Sr3Ni2O5 (space group Immm) by HSE06 => maximum local spin moment 0.001 Bohr magnetons
Rb2TlTb3S6 (space group C2/m), pressure: 0.5 GPa by TASK => maximum local spin moment 5.815 Bohr magnetons